DFT results

Formula, Symmetry, System, Theory, Result
SnAlMn, Pnma, (001)-plane biaxial strain: -1.6%, DFT (PBEsol), mean atomic volume 15.0 Å3/atom
Zn3Hg2Cd3S8, P3m1, at 3 GPa, Stillinger-Weber (force field), mean atomic volume 22.1 Å3/atom
ordered Ge0.6Si0.4, R-3m, -, GFN1-xTB (tight binding), mean atomic volume 23.3 Å3/atom
Ge3C, R-3m, +0.8% biaxial strain in the (0001) plane, MACE-MPA-0 (machine-learned potential), strain energy 0.756 meV atom⁻¹; average in-plane stress (tensile positive) 0.887 GPa
Nb4Se5STe2, P1, -, HSE06+D3(BJ), mean density of states in a window of roughly ±0.4 eV centred on E_F 0.460 states/eV per atom
Al2Co, P4/mmm, -, r2SCAN meta-GGA, (ρλ)_c 17.87 10⁻¹⁶ Ω m²
Au2CdF8, C2/m, -, HSE06 hybrid DFT, computed E_gap 3.78 eV
AuNiTaTi, P4mm, -, LAK, computed E_gap 0.00 eV